amorphous SiO2 surface with 4.1 OH groups per nm², band of the symmetric Si-Cl stretch of Cl bonded to Si (mixed with the motion of the slab's own bonds; skeletal bend at Si bonded to three Cl and O; one mode per cell) at the reacting site after the step O-H* + SiCl4 → O-SiCl3* + HCl, 1.5 nm² cell; r2SCAN+rVV10 (remark: one small patch, and a learned potential made the glass; the product may have lower forms; less sure, as it couples to atoms that were held); portion of the band attributable to the stated motion 60 %
gaseous WOCl4(NCMe), name: (acetonitrile)tetrachlorooxotungsten; binary-encounter-Bethe (BEB) theory on Hartree-Fock orbitals with an ωB97M-V threshold (remark: not checked against measurements; Hartree-Fock's electronic state may differ from DFT's); maximum total ionisation cross section by electron impact 22.7 Å²; electron energy at which the ionization cross section peaks 77 eV
ionization of the monoanion [CrO3(OH)]⁻ to the dianion [CrO4]²⁻ and H⁺ in aqueous media; r2SCAN-D4/SMD//B3LYP-D4 with 12 explicit outer waters (remark: the same calculation in ωB97M-V/SMD missed its lab check; the method's mean absolute error on like measurements is 2.6 log units); negative base-10 logarithm of the acid dissociation constant at 25 °C 2.6
Tc–Rh pair (neutral atoms, isolated), lowest electronic state found, classical scattering by the repulsive part of the potential, by centre-of-mass energy; scalar-relativistic LDA (remark: not checked against measurements); diffusion cross section at 100 eV 4.40 Å²; diffusion cross section at 300 eV 2.99 Å²; diffusion cross section at 1000 eV 1.78 Å²; diffusion cross section at 3000 eV 0.965 Å²